r²SCAN+rVV10 predicts that the reaction Ta-O + H2O → Ta-OH + H-O of one molecule with one Ta-O bond in non-crystalline Ta<sub>2</sub>O<sub>5</sub> (single typical site, bond length 1.81 Å, target Ta coordination: 5 O, leaving O coordination: 2 Ta, bond angle at O: 141°, molecule alongside but not yet reacted) (remark: a learned potential made the glass; other bonds change too) has a net atomic charge on the attacked Ta (Bader) of 2.90 e, a net atomic charge of the leaving O from Bader analysis of -1.14 e, a QTAIM charge of the molecule's O atom of -1.30 e and a transferred-H Bader charge of 0.67 e.